At the DFT (PBE) level, CaGa4 (I4/mmm) shows a density of 5.052 g/cm³, a mean distance to the nearest neighbour of 2.724 Å, a lattice constant a of 4.400 Å, a lattice constant c of 10.83 Å and a mean distance from the Ca site to its 16 nearest neighbours of 3.420 Å. In the lab, it shows a = 4.365, c = 10.65 Å (BaAl4 type). At the Tersoff (force field) level, α-quartz SiO2 (P3221) (+2.4% uniaxial strain along [0001], other dimensions held) shows an energy relative to the unstrained cell of 2.543 meV/atom and a uniaxial stress, positive in tension of 2.514 GPa. According to HSE06@PBE, Ba2PCl (R-3m) (+4.5% uniaxial strain along [1-100], other dimensions held) has a theoretical band gap of 1.72 eV. At the MEAM (force field) level, MnFe2Ni9 (Cmmm) (at 3 GPa) shows a volume of 11.1 Å³/atom.